First-principles data

Formula & System & Functional & Remark & Result \\
\hline
4H-SiC & fluorine substituting for carbon (FC), 4H polytype, charge +2, spin 1/2, on the quasi-cubic site of C, about Cs symmetry, nucleus: C with 4 Si at 1.87 to 1.89 Å, 4.55 Å from the atom with the most spin, mean of 2 alike & PBEsol on HSE06 geometries & this charge is never the stable one & isotropic ¹³C hyperfine coupling constant 19.4 MHz; ¹³C anisotropic hyperfine parameter b (A∥ = a + 2b) 0.58 MHz; N↑ − N↓ in the atom's Voronoi cell 0.010 electrons \\
monoclinic ZrO2 & nitrogen in an interstitial position (N_i), charge -1, on the O site with 3 Zr at 2.05 to 2.16 Å, atom: N with 1 O at 1.49 Å and 3 Zr at 2.11 to 2.17 Å, part of the defect & HSE06 ΔSCF on r2SCAN geometries & such values missed their lab check & N 1s core-level binding energy shift relative to substitutional N on the O site in charge state -1 2.07 eV \\
glassy GaF3 & reaction Ga* + 3 F* + 2 SiCl4(g) → Ga vacancy + GaFCl2(g) + 2 SiFCl3(g) at a top Ga atom (originally bonded to 5 F), 1.39 nm² slab cell & r2SCAN+rVV10 & this method missed its lab check on which materials etch; one site of one small amorphous model & ΔE_overall per atom removed 1.22 eV \\
aqueous cleavage of the Ge-Cl bond of Ge(OH)3-Cl by HF with H3O⁺ & 3 additional explicit water molecules, 1 M preassociated etchant, associative pathway & ωB97M-V/SMD//B3LYP-D4 & this method missed its lab check & electronic energy of the reactant complex relative to the isolated reactants -44.6 kJ mol⁻¹; electronic energy change from the isolated reactants to the first TS (germanium–fluorine bond formation and hydrogen transfer) -36.4 kJ mol⁻¹; electronic energy of the adduct intermediate relative to the separated reactants -67.0 kJ mol⁻¹; electronic energy of the germanium–chlorine bond cleavage transition state (TS2) referenced to the infinitely separated reactants -38.3 kJ mol⁻¹; E_el(product complex) − E_el(separated reactants) -46.9 kJ mol⁻¹ \\
mono-H-terminated Si(111), one H per top-layer Si & etch step (*Si)GeCl3 + H(g) → *Si• + GeHCl3(g) (H• breaking the last Ge-Si back bond, from the Ge side), 1.15 nm² slab cell & HSE06-D3(BJ)//r2SCAN+rVV10 & this method missed its lab check on barriers; semilocal DFT tends to lower or remove radicals' barriers; the saddle covers only a later part of the step & transition-state energy relative to the separated reactants 0.01 eV \\
dissociative ionization of gaseous RuCl3(OH) to RuCl3⁺ + OH + 2e⁻ by electron impact & - & PBE0-D3(BJ)//ωB97X-D3(BJ) & not checked against measurements & thermodynamic threshold energy at 0 K 11.99 eV \\
φ-AgIn2 & - & PBEsol & not checked against measurements & ballistic-limit conductance per cross-sectional area, current crossing the (001) plane 0.822 ×10¹⁵ S/m²; ballistic-limit conductance per cross-sectional area, current crossing the (100) plane 0.821 ×10¹⁵ S/m²; ballistic-limit conductance per cross-sectional area, current crossing the (110) plane 0.757 ×10¹⁵ S/m²; ballistic-limit conductance per cross-sectional area, current crossing the (101) plane 0.790 ×10¹⁵ S/m²; ballistic-limit conductance per cross-sectional area, current crossing the (111) plane 0.807 ×10¹⁵ S/m²; ballistic conductance per area, mean over all planes 0.802 ×10¹⁵ S/m² \\
baddeleyite-type HfO2 & ruthenium substituting for hafnium (RuHf), net spin moment: 3 μB for charge +1, 2 μB for charge 0 & HSE06 & the host also self-traps holes; such values missed their lab check & PL FWHM (0 K, hole capture, initial charge 0) 0.48 eV \\